Computed values

rev-vdW-DF2 gives hexagonal Ge2Sb2Te5 [P-3m1] (-3% biaxial strain in the (0001) plane) an energy relative to the unstrained cell of 15.09 meV/atom and a mean in-plane stress, positive in tension of -2.542 GPa.